DFT (PBE) predicts that the neutral Si vacancy in cubic NiSiTa (space group F$\bar{4}$3m) (simulation box of 24 atoms) has a D(E) averaged from about 0.4 eV below to about 0.4 eV above E$_{F}$ of 0.457 states/eV per atom. DFT (PBE) gives neutral Se on the S site (site 2 of 5) in monoclinic S$_{5}$SeZn$_{6}$ (space group Cm) (simulation box of 24 atoms) a computed maximum bandgap in the neighbourhood of the Fermi energy of 1.720 eV and a computed HOMO-LUMO gap of 1.720 eV. MACE-MPA-0+D3(BJ) (machine-learned potential) gives the neutral O vacancy in ferroelectric lithium tantalate (space group R3c) (40-atom cell, chemical potentials of the pure elements) a defect formation energy of 6.58 eV. r2SCAN+rVV10 gives trigonal Cd$_{4}$Mg$_{2}$S$_{5}$Se (space group P3m1) a computed maximum bandgap in the neighbourhood of the Fermi energy of 1.865 eV and a computed HOMO-LUMO gap of 1.865 eV.